Computed values

gas-phase reaction Te(NEt2)2 → Te(NHEt)(NEt2) + C2H4 / transition-state theory on PBE0-D3(BJ) (remark: not checked against measurements) / log10 of the first-order rate coefficient at the high-pressure limit, in s⁻¹, at 200 °C -14.6 / log10 of the first-order rate coefficient at the high-pressure limit, in s⁻¹, at 300 °C -9.7 / log10 of the first-order rate coefficient at the high-pressure limit, in s⁻¹, at 400 °C -6.3
bare TiN(100), reaction Zr(NMe2)4 → Zr(NMe2)3* + NMe2* (Zr(NMe2)4 = tetrakis(dimethylamido)zirconium), 1.16 nm² cell, gas at 10 Pa / transition-state theory on r2SCAN+rVV10 (remark: this method missed its lab check on sticking probabilities; crowded by its periodic images; with estimated vibrations) / log10 of the frequency factor for reaction of the adsorbed molecule in s⁻¹ at 250 °C 12.3 / log10 of the surface reaction rate constant relative to the adsorbed state, k in s⁻¹, T = 250 °C 1.7
amorphous 2:2:1 indium-gallium-zinc oxide, O atom (bonded to 2 In and 1 Zn; 3.61 Å from the defect) at interstitial H (charge +1; as a hydroxyl; nearest metals Ga at 2.4 Å, In at 2.5 Å, Ga at 2.5 Å, Zn at 2.6 Å and Ga at 2.9 Å) / HSE06 on r2SCAN geometries (remark: such values missed their lab check; a learned potential made the glass) / nuclear quadrupole coupling constant C_Q of ¹⁷O 6.55 MHz
GeF⁺ + OH dissociation channel of isolated GeF(OH)⁺ / ωB97M-V//ωB97X-D3(BJ) (remark: not checked against measurements) / energy change on dissociation at 0 K 1.44 eV
amorphous 4:2:3 indium-gallium-zinc oxide, O atom (of a hydroxyl; neighbours In at 2.20 Å (which has 5 O), In at 2.23 Å (6 O), Zn at 2.31 Å (3 O); H at 0.981 Å; 0.98 Å from the defect) at interstitial H (charge -1; as a hydroxyl; nearest metals Zn at 2.6 Å, In at 2.6 Å, In at 2.7 Å, Ga at 2.8 Å and Ga at 3.1 Å) / DFT (r2SCAN) (remark: such values missed their lab check; a learned potential made the glass; it may ionize in a larger cell; metals trap two of the electrons, and in HSE06 such forms are almost never as stable as charge +1) / nuclear quadrupole coupling constant C_Q of ¹⁷O -5.25 MHz / EFG tensor asymmetry 0.42
the reaction SiCl4* → SiCl3* + Cl* on Si-terminated tetragonal MoSi2(112) / RPBE//rev-vdW-DF2 (remark: the reactant is unbound in this method, so this means little) / activation energy (E_a) relative to the adsorbed reactant state 1.13 eV
reaction Mo((CH3)3CNH)((CH3)3CN)(NH)* + H* → Mo((CH3)3CN)(NH)* + (CH3)3CNH2* on Mo/N-terminated β-Mo2N(001) / harmonic transition-state theory on RPBE//rev-vdW-DF2 / log10 of the forward rate constant in site⁻¹ s⁻¹ at 200 °C and unit coverages -7.2 / log10 of the forward rate constant in site⁻¹ s⁻¹ at 300 °C and unit coverages -3.6 / log10 of the forward rate constant in site⁻¹ s⁻¹ at 400 °C and unit coverages -1.1
gas-phase ion-pair formation e⁻ + InH2(NHMe) → InH2⁻ + NHMe⁺ (rearranged) + e⁻ / r2SCAN-D4//ωB97X-D3(BJ) (remark: not checked against measurements) / thermodynamic threshold energy at 0 K 7.61 eV
MoO2Cl adsorbed on Mo(111) / detailed balance with unit sticking on rev-vdW-DF2 (remark: this method missed its lab check on binding energies) / log10(k_des/s⁻¹) at 200 °C -54.0 / log10(k_des/s⁻¹) at 300 °C -41.2 / log10(k_des/s⁻¹) at 400 °C -32.3
hexagonal PTi (P6_3/mmc) / r2SCAN + Boltzmann transport with electron-phonon scattering (remark: this method missed its lab check) / electrical resistivity due to phonon scattering at 295 K, current along a 24.4 μΩ cm / electrical resistivity due to phonon scattering at 295 K, current along c 35.4 μΩ cm / resistivity due to phonon scattering at T = 295 K (1/σ_avg, with σ averaged over directions) 27.2 μΩ cm / electron mean free path λ at 295 K, from the ρλ product and the phonon-limited resistivity 8.22 nm
polar orthorhombic HfO2 (Pca2_1), v_O center, charge -1, spin 1/2, on the O site with 4 Hf at a mean 2.18 Å, about C1 symmetry, nucleus: Hf with 7 O at 2.03 to 2.26 Å, 5.86 Å from the atom with the most spin / DD-PBE0 on HSE06 geometries (remark: hardly checked against measurements for such a metal; the electron may be partly the host's own; the orbital term is left out, and may be large; the isotropic part lacks core polarization) / isotropic component of the ¹⁷⁷Hf hyperfine tensor 10.5 MHz / axial part (A∥ − A_iso)/2 of the ¹⁷⁷Hf hyperfine tensor 0.41 MHz
an N dangling bond (backed by three Ga) with S in place of the N near the interface of Al2O3 on GaN(0001), 1.3 Å into the GaN from interface 2, the N face, (000-1), of GaN against Al2O3 / DFT (r2SCAN) (remark: one site in one model; shallow levels aren't counted) / defect charge q stable over the whole GaN bandgap 0.00 e
KTaO3 in its perovskite form, stress-free, space group Pm-3m, pseudocubic axes a ≤ b ≤ c, single domain at 0 K and fixed strain / DFT-PBEsol (remark: the same calculation in r2SCAN+rVV10 missed its lab check; the soft mode is very sensitive to the pseudopotentials) / total (electronic + ionic) dielectric constant along a 321 / static dielectric tensor component ε_bb 335 / static permittivity ε_c 335
H–Si(100)(2×1) with one Si–H bond per dimer atom, band of the rock of CH3 bonded to C (mixed with the C-C stretch of CH2 bonded to C and Si; C-C stretch of CH3 bonded to C; the 2nd highest in wavenumber of 3 such; one mode per cell) at the reacting site after the step Si-H* + Si(nPr)Cl3 → Si-Si(nPr)Cl2* + HCl, 1.2 nm² cell / rev-vdW-DF2 (remark: not checked against measurements; the product may have lower forms) / absolute IR intensity A per cell (E-field perpendicular to the surface) 0.4 km/mol
individual Cs atom on a free-standing 1H-MoS2 membrane with a single-atom Mo vacancy / rev-vdW-DF2 on r2SCAN+rVV10 geometries (remark: not checked against measurements) / barrier to cross the sheet from its landing position 5.42 eV
CrB-type ScSi (Cmcm), r2SCAN structure, axes c < a < b / r2SCAN + Boltzmann transport with a constant mean free path (remark: this method missed its lab check; so anisotropic that a polycrystal's value can lie far from the mean) / normal Hall coefficient at 295 K (low field along a, negative for n-type conduction) 0.115 ×10⁻¹⁰ m³/C / initial slope dρ_H/dB of the ordinary Hall resistivity for B ∥ b at 295 K (negative if electron-like) 0.178 ×10⁻¹⁰ m³/C / ordinary part of the weak-field Hall coefficient at 295 K for H//c (R_H < 0 if electron-like) 3.74 ×10⁻¹⁰ m³/C / orientationally averaged weak-field ordinary Hall coefficient at 295 K 1.34 ×10⁻¹⁰ m³/C
diamond-cubic Ge (Fd-3m), Y on Ge's site, in its lowest form at each charge / hybrid DFT (HSE06) / ΔE_f (q = -1, E_F = E_VBM) at a hydrostatic volume change ΔV/V_0 = -1.5% 72 meV / ΔE_f (q = -1, E_F = E_VBM) at a hydrostatic volume change ΔV/V_0 = +1.5% -76 meV / formation energy relative to the unstrained crystal at -2% biaxial strain in the (001) plane, most stable orientation, defect charge -1, Fermi energy at the valence band edge -20 meV / formation energy relative to the unstrained crystal at +2% biaxial strain in the (001) plane, most stable orientation, defect charge -1, Fermi energy at the valence band edge -353 meV / strain-induced shift in formation energy for the lowest-energy defect orientation, uniaxial stress along [110], -1% strain, q = -1, E_F = E_VBM -70 meV / strain-induced shift in formation energy for the lowest-energy defect orientation, uniaxial stress along [110], +1% strain, q = -1, E_F = E_VBM -108 meV
Pca2₁ Hf0.5Zr0.5O2, (001) film at 0% biaxial strain, one quasi-random Hf16Zr16O64 cell, lowest unconstrained path found for polarization reversal in 32 formula units / r2SCAN+rVV10 / volume per cation at the transition state 33.52 Å3 / calculated E_g (at the transition state) 4.67 eV
SiH4 adsorbed on α-cristobalite SiO2(101) with 4.9 Si-H per nm², coverage 0.61 per nm², intact / rev-vdW-DF2//r2SCAN+rVV10 (remark: not checked against measurements) / electronic adsorption energy ΔE_ads, exothermic negative -0.16 eV
wurtzite AlN (P63mc), N on Al's site, net spin 1 μB at charge -3 and 0 μB at charge -4, in a metastable form at charge -3 / hybrid DFT (HSE06) (remark: an unsure charge correction; one vibration describes it poorly; such barriers missed their lab check, and real ones can be far lower) / E_b,n (classical, CC diagram, q = -3 before capture) 0.29 eV / nonradiative electron capture barrier in the Marcus approximation, charge state -3 before capture 0.14 eV
gas-phase reaction WO2(OtBu)2 → WO2(OH)(OtBu) + Me2C=CH2 / ωB97M-V / imaginary frequency of the transition state (absolute value) 225 cm^-1 / TS C-H bond distance (cleaving bond) 1.142 Å / TS O-C bond distance (cleaving bond) 2.886 Å / length of the incipient O-H bond at the first-order saddle point 1.783 Å
amorphous HfO2 between TiN(001) electrodes, O atom (bonded to 1 Al at 1.86 Å and 2 Hf at 2.02 to 2.14 Å; bonded to the added Al; 2.1 Å into the amorphous HfO2 from the electrode's outer plane) at Al on Ti's site (0.3 Å outside the electrode's outer plane) in a stack / r2SCAN ΔSCF (remark: atoms' shifts narrowly missed their lab check; one small model of the interface; the stack has a lower, rebuilt form; the oxide's binding energies are probably too high) / O 1s BE (vs. E_F, calibrated to one measured line) 531.12 eV
GaAs(110), with one OH on each top Ga and one H on each top As, etch step *Ga + *AsH + HF(g) + HF(g) → *Ga-F + *AsH-H + HF(g) (HF splitting its H-F bond over Ga and AsH, with a second HF as the proton's relay), 1.35 nm² cell / r2SCAN+rVV10 (remark: not checked against measurements; a better way to the gas may need less; the surface is metastable, as it has a lower form) / desorption energy (E_des) of the gas-phase product 0.55 eV
bulk LaF3 (P-3c1), etch reaction LaF3(s) + CH3COOH(g) → LaF2(CH3COO)(g) + HF(g) / ωB97M-V//r2SCAN+rVV10 (remark: only r2SCAN+rVV10 has a lab check's verdict) / overall ΔE per removed atom 4.47 eV